First-principles data

- Ru(CH3CH)Cp(CO)2 adsorbed on Ru(0001): rev-vdW-DF2 (remark: some starts fell apart, so it may be short-lived) length of the longest C-H bond within the adsorbed species 1.17 Å, length of the longest C-O bond within the adsorbed species 1.27 Å
- CH4 adsorbed on the Rh (211) facet: rev-vdW-DF2 length of the longest C-H bond within the adsorbed species 1.12 Å